Calculated properties

Calculations on As3Cd2PSn2 [No. 5] with Boltzmann equation in the hybrid HSE06 (remark: k-mesh untested) yield a lattice thermal conductivity anisotropy κ_max/κ_min at room temperature (HSE06) of 1.11, a smallest eigenvalue of the HSE06 κl tensor at room temperature of 9.09 W/m-K and an average κL at room temperature (HSE06, BTE) of 9.69 W/m-K.
Calculations on pyrophanite (MnO3Ti) [No. 148] with Boltzmann equation in the hybrid HSE06 (remark: without scattering by spins) yield a lattice thermal conductivity anisotropy κ_max/κ_min at room temperature (HSE06) of 1.18, a smallest eigenvalue of the HSE06 κl tensor at room temperature of 6.32 W/m-K and an average κL at room temperature (HSE06, BTE) of 7.06 W/m-K.
With Boltzmann equation in the hybrid HSE06, we obtain for Ti2VO4 [Fdd2] (remark: without scattering by spins) a lattice thermal conductivity anisotropy κ_max/κ_min at room temperature (HSE06) of 1.61, a smallest eigenvalue of the HSE06 κl tensor at room temperature of 7.83 W/m-K and an average κL at room temperature (HSE06, BTE) of 9.91 W/m-K.
With Boltzmann equation in the hybrid HSE06, we obtain for AlO3V [No. 148] (remark: without scattering by spins) a lattice thermal conductivity anisotropy κ_max/κ_min at room temperature (HSE06) of 1.08, a smallest eigenvalue of the HSE06 κl tensor at room temperature of 21.02 W/m-K and an average κL at room temperature (HSE06, BTE) of 21.60 W/m-K.
With Boltzmann equation in the hybrid HSE06, we obtain for wolframite-type NiO4W (remark: without scattering by spins) a lattice thermal conductivity anisotropy κ_max/κ_min at room temperature (HSE06) of 1.85, a smallest eigenvalue of the HSE06 κl tensor at room temperature of 5.68 W/m-K and an average κL at room temperature (HSE06, BTE) of 7.77 W/m-K.
With Boltzmann equation in the hybrid HSE06, we obtain for orthorhombic CrVO4 [Cmcm] (remark: without scattering by spins) a lattice thermal conductivity anisotropy κ_max/κ_min at room temperature (HSE06) of 1.12, a smallest eigenvalue of the HSE06 κl tensor at room temperature of 26.75 W/m-K and an average κL at room temperature (HSE06, BTE) of 28.36 W/m-K.
Calculations on Bi10Te3 [No. 166] with Boltzmann equation in the hybrid HSE06+D3 (remark: without scattering by electrons; metallic, and in good metals electrons carry most of the heat; the lattice part leaves out scattering by electrons, so may be too high) yield a lattice thermal conductivity anisotropy κ_max/κ_min at room temperature (HSE06) of 1.37, a smallest eigenvalue of the HSE06 κl tensor at room temperature of 1.83 W/m-K and an average κL at room temperature (HSE06, BTE) of 2.28 W/m-K.
With Boltzmann equation in the hybrid HSE06, we obtain for Ga2O8V3 [No. 15] (remark: without scattering by spins) a lattice thermal conductivity anisotropy κ_max/κ_min at room temperature (HSE06) of 1.6, a smallest eigenvalue of the HSE06 κl tensor at room temperature of 14.57 W/m-K and an average κL at room temperature (HSE06, BTE) of 19.80 W/m-K.
With Boltzmann equation in the hybrid HSE06, we obtain for GaAl2P3 [Cc] a lattice thermal conductivity anisotropy κ_max/κ_min at room temperature (HSE06) of 1.18, a smallest eigenvalue of the HSE06 κl tensor at room temperature of 36.24 W/m-K, a mode-averaged phonon linewidth normalized by frequency at room temperature with the HSE06 hybrid functional of 0.4 % and an average κL at room temperature (HSE06, BTE) of 39.88 W/m-K.
Calculations on MnSb2O6 [P321] with Boltzmann equation in the hybrid HSE06 (remark: without scattering by spins) yield a lattice thermal conductivity anisotropy κ_max/κ_min at room temperature (HSE06) of 1.23, a smallest eigenvalue of the HSE06 κl tensor at room temperature of 7.44 W/m-K and an average κL at room temperature (HSE06, BTE) of 8.59 W/m-K.
With Boltzmann equation in the hybrid HSE06, we obtain for MgO5Zn4 [No. 156] a lattice thermal conductivity anisotropy κ_max/κ_min at room temperature (HSE06) of 1.87, a smallest eigenvalue of the HSE06 κl tensor at room temperature of 21.89 W/m-K, a mode-averaged phonon linewidth normalized by frequency at room temperature with the HSE06 hybrid functional of 0.9 % and an average κL at room temperature (HSE06, BTE) of 34.55 W/m-K.
Calculations on BaSr2Y2Cu2PtO10 [Cm] with Boltzmann equation in the hybrid HSE06 (remark: without scattering by spins) yield a lattice thermal conductivity anisotropy κ_max/κ_min at room temperature (HSE06) of 1.58, a smallest eigenvalue of the HSE06 κl tensor at room temperature of 1.53 W/m-K and an average κL at room temperature (HSE06, BTE) of 2.09 W/m-K.
Calculations on O3-type CrNaS2 with Boltzmann equation in the hybrid HSE06 (remark: without scattering by spins) yield a lattice thermal conductivity anisotropy κ_max/κ_min at room temperature (HSE06) of 3.3, a smallest eigenvalue of the HSE06 κl tensor at room temperature of 3.53 W/m-K and an average κL at room temperature (HSE06, BTE) of 8.94 W/m-K.
Calculations on F2OV [No. 9] with Boltzmann equation in the hybrid HSE06 (remark: without scattering by spins) yield a lattice thermal conductivity anisotropy κ_max/κ_min at room temperature (HSE06) of 1.14, a smallest eigenvalue of the HSE06 κl tensor at room temperature of 6.44 W/m-K and an average κL at room temperature (HSE06, BTE) of 7.05 W/m-K.
Calculations on MnSiO3 [C2/c] with Boltzmann equation in the hybrid HSE06 (remark: without scattering by spins) yield a lattice thermal conductivity anisotropy κ_max/κ_min at room temperature (HSE06) of 2.9, a smallest eigenvalue of the HSE06 κl tensor at room temperature of 1.69 W/m-K and an average κL at room temperature (HSE06, BTE) of 2.79 W/m-K.
Calculations on O5Ti2V [No. 15] with Boltzmann equation in the hybrid HSE06 (remark: without scattering by spins, k-mesh untested) yield a lattice thermal conductivity anisotropy κ_max/κ_min at room temperature (HSE06) of 1.23, a smallest eigenvalue of the HSE06 κl tensor at room temperature of 8.17 W/m-K and an average κL at room temperature (HSE06, BTE) of 8.99 W/m-K.
With Boltzmann equation in the hybrid HSE06, we obtain for tetragonal MoNiO6Sr2 (remark: without scattering by spins) a lattice thermal conductivity anisotropy κ_max/κ_min at room temperature (HSE06) of 1.12, a smallest eigenvalue of the HSE06 κl tensor at room temperature of 2.27 W/m-K and an average κL at room temperature (HSE06, BTE) of 2.36 W/m-K.